1. Cs3F7Os (P4/mbm): DFT-r2SCAN mean Bader basin volume (Cs) 34.9 Å³, mean Bader basin volume (Os) 11.7 Å³, mean Bader basin volume (F) 15.8 Å³
2. Mn2NiP2V (Pmc21): DFT-r2SCAN mean Bader basin volume (V) 9.9 Å³, mean Bader basin volume (Mn) 10.4 Å³, mean Bader basin volume (Ni) 11.0 Å³, mean Bader basin volume (P) 15.8 Å³
3. Al2Th (Fd-3m): DFT-r2SCAN mean Bader basin volume (Th) 25.5 Å³, mean Bader basin volume (Al) 19.7 Å³
4. Ti2Se3 (C2/c): DFT-r2SCAN mean Bader basin volume (Ti) 10.3 Å³, mean Bader basin volume (Se) 27.4 Å³
5. Sr8Pd3Pt2 (Cmmm): DFT-r2SCAN mean Bader basin volume (Sr) 22.7 Å³, mean Bader basin volume (Pd) 40.6 Å³, mean Bader basin volume (Pt) 50.0 Å³
6. AsBCa2Pd6 (Pmmn): DFT-r2SCAN mean Bader basin volume (Ca) 13.6 Å³, mean Bader basin volume (Pd) 20.5 Å³, mean Bader basin volume (B) 6.2 Å³, mean Bader basin volume (As) 19.5 Å³
7. C16H14CuO6 (P21/c): r²SCAN+rVV10 mean Bader basin volume (Cu) 9.3 Å³, mean Bader basin volume (H) 5.8 Å³, mean Bader basin volume (C) 10.0 Å³, mean Bader basin volume (O) 14.1 Å³
8. AcInO2Se (P21/m): DFT-r2SCAN mean Bader basin volume (In) 16.2 Å³, mean Bader basin volume (Ac) 23.9 Å³, mean Bader basin volume (O) 15.9 Å³, mean Bader basin volume (Se) 43.1 Å³